| crystal | space group | method | remark | conduction-band effective mass [m_0] |
|---|---|---|---|---|
| triclinic C$_5$H$_{10}$N$_{10}$O$_2$ | P$\bar{1}$ | LDA | doubtful | 5.75 |
| rhombohedral BiO$_6$SbSr$_2$ | R$\bar{3}$ | PBEsol+D3 | - | 0.46 |